Computed values

Task: estimate the r2SCAN meta-GGA result for a freestanding 2.38-nm-thick (111)-oriented thin film of Au (Fm3̄m) (10-layer slab).
Answer: relaxed interlayer spacing d_1,2 (layers numbered from the top) 2.419 Å, relaxed interlayer spacing d_2,3 (layers numbered from the top) 2.366 Å and relaxed interlayer spacing d_3,4 (layers numbered from the top) 2.370 Å